elementary step Al(C$_{2}$H$_{5}$)$_{2}$F* + * → Al(C$_{2}$H$_{5}$)F* + C$_{2}$H$_{5}$* on Al-terminated NiAl(100) / optB88-vdW//rev-vdW-DF2 (remark: the same calculation in rev-vdW-DF2 missed its lab check; no saddle, as the path falls straight to the products; the top lies below the separated reactants or products) / E$_{max}$(proposed path) − E(adsorbed reactant) -0.05 eV / E$_{max}$(proposed path) − E(gas-phase reactant) -2.21 eV
reaction Cu(hfac)(vtms)* → Cu(vtms)* + hfac* on Al-terminated θ-CuAl2(001) precovered with 5.5 C2H5 per nm², 1.83 nm² cell, hfac: hexafluoroacetylacetonate, vtms: vinyltrimethylsilane, SiC5H12 / r2SCAN+rVV10//rev-vdW-DF2 (remark: the same calculation in rev-vdW-DF2 missed its lab check on clean surfaces' barriers; the surface itself rearranges; it may split as it lands; the layer rearranges into a higher form than its reference, and a lower one may exist; no saddle was found on the path) / E$_{max}$(proposed path) − E(adsorbed reactant) 0.65 eV
O$_{2}$* dissociation to 2 O* on Ir(211) + 1.6 MeCp/nm², 1.82 nm² cell / r2SCAN+rVV10//rev-vdW-DF2 (remark: the same calculation in rev-vdW-DF2 missed its lab check on clean surfaces' barriers; an adsorbed state may be short-lived; no saddle was found on the path) / E$_{max}$(proposed path) − E(adsorbed reactant) 0.00 eV